formula	system	method	remark	result
(100) silicon with a 2×1 dimer reconstruction and every dimer atom singly F-terminated	etch step (*O)(*Si)(*SiF)SiF + HF(g) → (*Si)(*SiF)SiF2···*OH (HF adding across the Si-O back bond; O inserted in one of its back bonds), 1.18 nm² surface cell	transition-state theory on HSE06-D3(BJ)//r2SCAN+rVV10 with a ωB97M-V cluster correction	r2SCAN+rVV10 missed its lab check on barriers	log10 reaction rate (s⁻¹ per free site, from gas, 1 Torr, 25 °C) -11.7; log10 reaction rate (s⁻¹ per free site, from gas, 1 Torr, 250 °C) -5.5; log10 reaction rate (s⁻¹ per free site, from gas, 1 Torr, 600 °C) -2.2; log10 of the elementary-step rate constant in s⁻¹ from the adsorbed state at T = 25 °C -7.8; log10 of the elementary-step rate constant in s⁻¹ from the adsorbed state at T = 250 °C 0.6; log10 of the elementary-step rate constant in s⁻¹ from the adsorbed state at T = 600 °C 5.0
α-cristobalite SiO$_2$(101) terminated by 4.9 non-geminal single silanol groups per nm²	reaction O-H* + PO(OMe)3 → O-PO(OMe)2* + MeOH (first ligand exchange), 1.63 nm² surface cell	transition-state theory on HSE06-D3(BJ)//r2SCAN+rVV10	r2SCAN+rVV10 missed its lab check on barriers	base-10 logarithm of the per-site rate (s⁻¹, per free site) of barrier crossing from the gas at 1 Torr and 200 °C -10.2; base-10 logarithm of the per-site rate (s⁻¹, per free site) of barrier crossing from the gas at 1 Torr and 300 °C -8.7; base-10 logarithm of the per-site rate (s⁻¹, per free site) of barrier crossing from the gas at 1 Torr and 400 °C -7.6; log10 k$_{ads}$→TS (k in s⁻¹) at 100 °C -14.7; log10 k$_{ads}$→TS (k in s⁻¹) at 200 °C -9.2; log10 k$_{ads}$→TS (k in s⁻¹) at 300 °C -5.6